When a thin film exposing the (001) face of Sr<sub>3</sub>AgIn (~11 Å thick ({110} of the parent tetragonal lattice), outermost In replaced by Sn) is calculated with DFT-PBEsol, the workfunction is 2.97 eV.
When Ba2MgGa4Al3 in P-4m2 is calculated with DFT-PBEsol, the density of states within about 0.4 eV of the Fermi energy is 0.308 states/eV per atom.
When V<sub>Cu</sub><sup>×</sup> in rhombohedral Mg<sub>3</sub>Y<sub>2</sub>Cu in R-3m, no. 166 (24 atoms per supercell) is calculated with DFT-HSE06, the density of states within about 0.4 eV of the Fermi energy is 0.693 states/eV per atom.
When In<sub>V</sub> in pyrochlore Y<sub>2</sub>V<sub>2</sub>O<sub>7</sub> (1/8 substitution) is calculated with DFT (LDA) (remark: doubtful: it includes the strain energy of another functional's geometry), the ΔE<sub>sub</sub> is 2.96 eV.
We ran DFT-PBEsol on Ti<sub>Si</sub><sup>×</sup> in tetragonal TiRh<sub>2</sub>Si in I4/mmm, no. 139 (32 atoms per supercell) and found that its density of states within about 0.4 eV of the Fermi energy is 0.472 states/eV per atom.
We ran SOGGA on tetragonal Sr<sub>2</sub>Au<sub>2</sub>Sb in P4/mbm, no. 127 and found that its cell volume per atom is 26.3 Å^3/atom.
When the tetragonal BaGaAlTe<sub>4</sub> (1 0 0) surface in P4/nbm, no. 125 (12.6 Å thick) is calculated with r²SCAN+D4, the EA is 3.92 eV.
When N<sub>i</sub><sup>×</sup> in rhombohedral Au<sub>6</sub>Zn<sub>8</sub>Sn in R-3, no. 148 (30 atoms per supercell) is calculated with DFT-PBEsol, the density of states within about 0.4 eV of the Fermi energy is 0.271 states/eV per atom.
We ran SOGGA on Ti<sub>Mo</sub><sup>×</sup> in cubic TiMoMn<sub>4</sub> in F-43m, no. 216 (24-atom cell, μ<sub>i</sub> = μ<sub>i</sub>(pure element)) and found that its formation energy E<sub>f</sub> is -0.62 eV.
We ran MACE-MPA-0 (machine-learned potential) on Ag<sub>Fe</sub> (site 3 of 3) in tetragonal MnFe<sub>2</sub>Pt<sub>2</sub>Ni in P4/mmm, no. 123 (1/16 substitution) (remark: not the ground state) and found that its ΔE<sub>sub</sub> is 0.77 eV.
When B<sub>i</sub><sup>×</sup> in monoclinic Au<sub>2</sub>Ag<sub>3</sub> in C2/m, no. 12 (30-atom cell, Ag-rich growth conditions) is calculated with optB88-vdW (remark: doubtful: it includes the strain energy of another functional's geometry), the formation energy E<sub>f</sub> is 2.23 eV.
When Mo substituting for Sn in Cu3Sn in P63/mmc (1 in 6) is calculated with r²SCAN+rVV10, the density of states within about 0.4 eV of the Fermi energy is 0.371 states/eV per atom.